DFT results

crystal & symmetry & system & functional & remark & result \\
\hline
(110) TiTaMoIr surface & F$\bar{4}$3m & slab thickness = 4.4 Å & DFT (r2SCAN) & - & mean density of states in a window of roughly ±0.2 eV centred on E$_F$ 0.810 states/eV per atom \\
alpha-nickel(II) molybdate & - & Cr replacing Ni (site 2 of 2), on 1 of 4 sublattice sites & DFT (LDA) & - & net spin magnetization integrated over the cell 8 μB; largest local magnetic moment (spin contribution) 2.473 μB \\
(100) Sc$_2$Mn$_2$Ga$_2$C surface & C2/m & slab thickness = 4.3 Å & hybrid DFT (HSE06) & - & mean density of states in a window of roughly ±0.2 eV centred on E$_F$ 0.437 states/eV per atom; DOS spin polarization near E$_F$ 32.70 %; largest local magnetic moment (spin contribution) 3.873 μB \\
Sc4GeO8 & C2/m & (110) surface, 8.9 Å film & r2SCAN+D3(BJ) & doubtful: it includes the strain energy of another functional's geometry & surface energy γ 1.7 J/m² \\
(110) Fe$_3$CoPtNi surface & P4mm & slab thickness = 3.7 Å & DFT-PBEsol & doubtful & DOS spin polarization near E$_F$ -51.60 % \\
(001) ZnVO$_3$ surface & P$\bar{1}$ & slab thickness = 5.0 Å & DFT (r2SCAN) & - & E$_{vac}$ − E$_{VBM}$ 5.3 eV \\
Zr4NbAu3 & P4/mmm & In substituting for Au (8-fold site), 1 in 12 & r2SCAN+D3(BJ)+SOC & doubtful: it includes the strain energy of another functional's geometry & energy of substitution 0.5 eV \\
(100) Mn$_2$FeCo surface & I4/mmm & slab thickness = 5.2 Å & MEAM (force field) & - & surface energy γ 2.0 J/m² \\
(100) Ga$_8$Sn surface & I4/mmm & slab thickness = 8.7 Å & DFT (LDA) & - & mean density of states in a window of roughly ±0.2 eV centred on E$_F$ 0.445 states/eV per atom \\
Cs$_2$K$_3$CuBi$_2$ & R3m & - & DFT (r2SCAN) & - & directional harmonic mean hole mass ⟨1/m$_h$*⟩⁻¹ 0.829 m_0; mixing enthalpy with respect to R$\bar{3}$m Cs$_5$CuBi$_2$ and R$\bar{3}$m K$_5$CuBi$_2$ -11.73 meV/atom \\
Hf3Ta4NbC8 & P2/m & neutral C vacancy (next to 3 Hf and 3 Ta), 32-atom cell, from the pure elements & r2SCAN+SOC & doubtful: it includes the strain energy of another functional's geometry & E$_{form}$ 1.4 eV \\
Mn$_2$CoAl & F$\bar{4}$3m & Ga replacing Mn (next to 4 Co and 4 Mn), on 1 of 16 sublattice sites & MACE-MPA-0+D3(BJ) (machine-learned potential) & - & energy of substitution -0.2 eV \\